When cinnabar (mercuric sulfide) in P3221 is calculated with PBE+D3(BJ), the softest optical mode frequency at q = 0 (negative if unstable) is 33.90 cm⁻¹.